First-principles data

1. gaseous TeH(NCO), name: hydrido(isocyanato)tellurium: ωB97M-V//ωB97X-D3(BJ) Te 5p character of the excess-electron orbital in the relaxed anion 70 %, N 2p character of the excess-electron orbital in the relaxed anion 14 %, O 2p character of the excess-electron orbital in the relaxed anion 6 %, r_rms of the extra electron's orbital in the relaxed anion 2.1 Å
2. amorphous SiO₂ film surface with an areal OH density of 4.1/nm², reaction O-H* + Ru(cymene)(chd) → O-Ru(chd)(cymene·H)* (Ru(cymene)(chd) = (1,3-cyclohexadiene)(p-cymene)ruthenium), 1.45 nm² periodic slab model: HSE06-D3(BJ)//r2SCAN+rVV10 (remark: r2SCAN+rVV10 missed its lab check on barriers; a lower path may exist; one patch of a glass that a learned potential made; the adsorbed and transition states count from slightly different forms of the surface; the reference surface relaxed to a lower form; the slab has a lower form) activation barrier from the adsorbed state 1.72 eV
3. clean Cu(111), one impact of a neutral 25 eV H atom, normal incidence, impact parameters 0.71 and 1.90 Å to two top-layer Cu atoms, slab at 0 K, depth measured from the topmost host atom, positive inward: r2SCAN molecular dynamics (remark: the total energy wasn't well conserved; one trajectory, not a mean; leaves out the loss to the electrons, which may be larger) projectile kinetic energy Ek at time 5.7 fs 25.51 eV, projectile kinetic energy Ek at time 6.6 fs 25.07 eV, projectile kinetic energy Ek at time 12 fs 25.34 eV, projectile kinetic energy Ek at time 16.8 fs 18.55 eV, projectile kinetic energy Ek at time 21.7 fs 18.97 eV, projectile kinetic energy Ek at time 23.5 fs 13.45 eV
4. initially bare TiN(100) with 2.8 N per nm² removed and 3 Cl put in place of each, removal of one surface atom as TiCl4(g), in-plane supercell area: 0.71 nm2: RPBE//r2SCAN+rVV10 (remark: not checked against measurements; a rebuilt layer, which a real surface needn't reach; an upper bound) E_removal (easiest site found, any ligands from the surface) 0.77 eV
5. amorphous Al₂O₃ film surface with an areal OH density of 7.2/nm², reaction OH* + Hacac → acac* + H2O (Hacac = acetylacetone (enol)), 1.11 nm² periodic slab model: ωB97M-V//r2SCAN+rVV10 (remark: r2SCAN+rVV10 missed its lab check on barriers; one patch of a glass that a learned potential made; the slab has a lower form) activation barrier from the adsorbed state 0.58 eV, ETS relative to the separated reactants -0.92 eV
6. clean W(110), reaction Hf(NEtMe)4 → C12H31HfN4* + H* (by C-H scission; Hf(NEtMe)4 = tetrakis(ethylmethylamido)hafnium) at a full inhibitor layer of acetylacetone (enol) (bound by Hacac → C5H7O2* + ½ H2; 2.7 per nm²), less one molecule per cell,, at a gas pressure of 10 Pa, in a 1.48 nm² simulation cell: transition-state theory on r2SCAN+rVV10 (remark: not checked against measurements; an unconfirmed saddle; assumes that the H is carried off; other bonds change too; with estimated vibrations) log10 of net reaction events per site per second at 150 °C, disregarding competing reactions -0.1, log10 of net reaction events per site per second at 250 °C, disregarding competing reactions -1.5, log10 of net reaction events per site per second at 350 °C, disregarding competing reactions -2.4
7. polar Pca2₁ ZrO₂ containing Sc on 6.25% of cation sites together with compensating O-site vacancies on 1.56% of O sites, epitaxially strained to the (111) plane of the polar phase at -3% biaxial strain, in its own lowest-energy orientation, single Zr₃₀Sc₂O₆₃ SQS: r2SCAN+rVV10 Bader charge of Sc (average) 2.11 e, Bader charge of Zr (average) 2.68 e, Bader charge of O (average) -1.34 e
8. Si(100)-(2×1):H with H–Si–Si–H dimers, Si atom (in SiH3; bonded to 3 H, and to Si of the surface) of the adsorbed product of the step Si-H* + SiH3(NiPr2) → Si-SiH3* + HNiPr2, adsorbate coverage of 0.85 per nm²: r2SCAN+rVV10 (remark: the product may have lower forms) Si–H bond length 1.49 Å, distance from Si to the surface Si atom it is bonded to 2.34 Å, z − z(top heavy atom of the adsorbate-free surface) 2.2 Å